Simulation summary

Task: estimate the RPBE ΔSCF on r2SCAN+rVV10 geometries result for a surface Ni atom (bonded to 4 Si, and to Cl of the adsorbate; 0.2 Å above the adsorbate-free surface's top heavy atom; one of 2 alike) beside reacted WOCl4 (split into Cl3OW (on Ni and Si) and Cl (on Si)) on bare NiSi(010), in the setting Pnma, whose b is the shortest axis (coverage 0.89 per nm²) (remark: its lab check passed, but had no case like this; the thin slab distorts; the surface is metastable, as it has a lower form; its calibration, in a metal, may not carry over; other products may be lower).
Answer: binding energy Eb of the nickel 2p3/2 level with respect to the Fermi energy after calibration to one experimental line 852.79 eV

Q: What does PBEsol ΔSCF on r2SCAN+rVV10 geometries give for a surface Ni atom (bonded to 6 Al and 4 Ni, and to Mo of the adsorbate; 0.2 Å below the adsorbate-free surface's top heavy atom) beside intact adsorbed MoOCl4 on clean NiAl(110) (adsorption density 1.08 nm⁻²) (remark: its lab check passed, but had no case like this; may be in another magnetic state; at best metastable, as a reacted form is lower)?
A: The binding energy Eb of the nickel 2p3/2 level with respect to the Fermi energy after calibration to one experimental line is 852.82 eV and the Ni 2p3/2 BE shift from the substrate signal is -0.05 eV.

Q: What does r2SCAN ΔSCF on r2SCAN+rVV10 geometries give for a Ni atom (in C3NiO3; bonded to 3 C, and to 3 Ru of the surface) of the adsorbed product of the step Ni(CO)4 → Ni(CO)3* + CO* on bare Ru(0001) surface (adsorption density 0.99 nm⁻²) (remark: its lab check passed, but had no case like this; its calibration, in a metal, may not carry over; the product may have lower forms; less sure for a transition metal in a compound)?
A: The binding energy Eb of the nickel 2p3/2 level with respect to the Fermi energy after calibration to one experimental line is 852.64 eV.